DFT results

Task: estimate the PBEsol result for Hf5GaGe3 in P63/mcm (compare: mixture).
Answer: GGA-PBEsol bandgap E$_g$ 0.00 eV

Q: What does PBE give for the (001) surface of LaTaN2 in P4/nmm?
A: The specific surface energy is 1.26 J/m2.

Task: estimate the PBE result for TaAuS$_2$ in P-6m2, no. 187.
Answer: volumetric mass density 9.76 g/cm^3, decomposition energy (negative if stable) 12 meV per atom, cohesive energy 5.11 eV atom⁻¹ and density of states at the Fermi level 0.14 per eV per atom

Task: estimate the r2SCAN result for VNa$_3$O$_4$ in P-42$_1$c, no. 114 (no spin).
Answer: ΔH$_f$ -2.32 eV atom⁻¹
Measurements on VNa3O4 (phase not stated) find a formation enthalpy of -1757 kJ/mol.

Q: What does r2SCAN give for B2 CoTi?
A: The volumetric mass density is 6.65 g/cm^3, the decomposition energy (negative if stable) is -78 meV per atom, the cohesive energy is 5.11 eV atom⁻¹ and the density of states at the Fermi level is 0.58 per eV per atom.

Task: estimate the r2SCAN+rVV10 result for Rb$_5$H$_4$Cl in P4/m, no. 83.
Answer: atomic volume 24.1 Å^3/atom

Task: estimate the r2SCAN result for VTaO$_5$ in Pnma, no. 62.
Answer: net spin moment 0.00 μB per atom

Task: estimate the VASP (PBE) result for GaN:Cd.
Answer: energy level above the valence-band maximum (VBM) 0.4078 eV, base-10 logarithm of the hole capture coefficient -7.00 cm³/s, DLTS peak temp. 207 K and energy of the luminescence band 2.80 eV

Task: estimate the VASP (PBEsol, Makov-Payne) result for germanium-doped Al$_{32}$Ga$_{16}$N$_{48}$ subjected to +1.3% strain.
Answer: depth of the (+1/−1) charge-state transition level -0.331 eV, effective U 0.758 eV and E$_{opt}$ 1.26 eV

Q: What does PBE give for In$_3$Pt in P4$_2$/mnm, no. 136?
A: The atomic volume is 24.9 Å^3/atom.

Task: estimate the r2SCAN result for the (20-21) face of Au$_2$Ba in P6/mmm, no. 191.
Answer: specific surface energy 0.65 J/m2

Task: estimate the DFT code (r2SCAN) result for MoTe$_2$:Nb ([Nb] = 10^19.3 cm⁻³, growth temperature 800 °C, anion share 0.3) (remark: an upper limit).
Answer: log₁₀ of the charge carried by compensating defects in e per cm³ 12